Calculated properties

According to PBEsol, ScSe4 (space group P4/mcc) has a lowest q = 0 optical phonon frequency ν_opt (minus sign if imaginary) of 72.62 1/cm.
At the HSE06 level, SrAg3Al2 (space group #191) shows a lowest q = 0 optical phonon frequency ν_opt (minus sign if imaginary) of 52.61 1/cm.
According to SevenNet-l3i5 (machine-learned potential), Ir5Pt (space group #65) has a lowest q = 0 optical phonon frequency ν_opt (minus sign if imaginary) of 83.60 1/cm.
At the PET-OMat-S (machine-learned potential) level, Zr6Mo (space group #148) shows a lowest q = 0 optical phonon frequency ν_opt (minus sign if imaginary) of 67.71 1/cm.
At the PBEsol level, Nb6MnMg (space group #200) shows a lowest q = 0 optical phonon frequency ν_opt (minus sign if imaginary) of 127.1 1/cm.
According to SevenNet-l3i5 (machine-learned potential), AuAg4 (space group #87) has a lowest q = 0 optical phonon frequency ν_opt (minus sign if imaginary) of 79.70 1/cm.
According to SevenNet-0 (machine-learned potential), BaLaAlO4 (space group #74) has a lowest q = 0 optical phonon frequency ν_opt (minus sign if imaginary) of -173.8 1/cm.
According to SG4, YScTe (space group #129) has a lowest q = 0 optical phonon frequency ν_opt (minus sign if imaginary) of 85.68 1/cm.
At the EAM (force field) level, NiAg6 (space group R-3m) shows a lowest q = 0 optical phonon frequency ν_opt (minus sign if imaginary) of 60.89 1/cm.
According to SevenNet-l3i5 (machine-learned potential), Y2ScAlO6 (space group R-3) (-0.8% uniaxial strain along [0001]) has a lowest q = 0 optical phonon frequency ν_opt (minus sign if imaginary) of 105.5 1/cm.
At the EAM (force field) level, L12 AgCu3 (space group Pm-3m) shows a lowest q = 0 optical phonon frequency ν_opt (minus sign if imaginary) of 118.2 1/cm.
According to EAM (force field), Co5PtAl6 (space group #65) has a lowest q = 0 optical phonon frequency ν_opt (minus sign if imaginary) of -48.47 1/cm.
According to SevenNet-l3i5 (machine-learned potential), MnNi2Co (space group #139) has a lowest q = 0 optical phonon frequency ν_opt (minus sign if imaginary) of 168.6 1/cm.
According to SevenNet-l3i5 (machine-learned potential), iron vanadate (space group #12) (remark: not the ground state) has a lowest q = 0 optical phonon frequency ν_opt (minus sign if imaginary) of -82.10 1/cm.
At the PBEsol level, Au7In2Ga2 (space group #12) shows a lowest q = 0 optical phonon frequency ν_opt (minus sign if imaginary) of 21.49 1/cm.
At the HSE06 level, PtCo3Al4 (space group Im-3m) (remark: doubtful) shows a lowest q = 0 optical phonon frequency ν_opt (minus sign if imaginary) of 128.5 1/cm.
At the MACE-MPA-0 (machine-learned potential) level, Co3FePdNi3 (space group #99) shows a lowest q = 0 optical phonon frequency ν_opt (minus sign if imaginary) of 76.49 1/cm.
According to PBEsol, BaSr2Lu2O6 (space group #139) has a lowest q = 0 optical phonon frequency ν_opt (minus sign if imaginary) of -70.38 1/cm, an average ε∞ of 4.109, a zero-frequency electronic refractive index (directional average) of 2.027 and a birefringence (ne − no) of 0.060.
At the PBEsol level, Pd9AuSn2 (space group #123) shows a lowest q = 0 optical phonon frequency ν_opt (minus sign if imaginary) of 62.88 1/cm.
According to PBEsol, LaMg5 (space group #216) has a lowest q = 0 optical phonon frequency ν_opt (minus sign if imaginary) of 113.9 1/cm.
According to SevenNet-0 (machine-learned potential), Mo8Co (space group #139) has a lowest q = 0 optical phonon frequency ν_opt (minus sign if imaginary) of 80.40 1/cm.
According to PET-OMat-S (machine-learned potential), ZrIr2Co (space group P4/mmm) has a lowest q = 0 optical phonon frequency ν_opt (minus sign if imaginary) of 128.0 1/cm.
At the r²SCAN level, hcp Ni (space group P63/mmc) shows a lowest q = 0 optical phonon frequency ν_opt (minus sign if imaginary) of 111.9 1/cm.
At the PET-OMat-S (machine-learned potential) level, Ti3NiRh2 (space group #123) shows a lowest q = 0 optical phonon frequency ν_opt (minus sign if imaginary) of 69.50 1/cm.